DFT results

aminated m-HfO2(001) with 3.8 bridging NH2/nm² and 3.8 bridging OH/nm², surface Hf atom (bonded to 5 O and N, and to F of the adsorbate; 1.3 Å below the adsorbate-free surface's top heavy atom) beside reacted NF3 (split into F2N (on N) and F (on Hf)), at a coverage of 0.95/nm² by PBEsol ΔSCF on r2SCAN+rVV10 geometries (remark: its lab check passed, but had no case like this; the surface is metastable, as it has a lower form; its calibration, in a metal, may not carry over; other products may be lower; less sure for a transition metal in a compound) → Hf 4f7/2 binding energy (referenced to the vacuum level of the adsorbate-free surface, calibrated to one measured line) 20.53 eV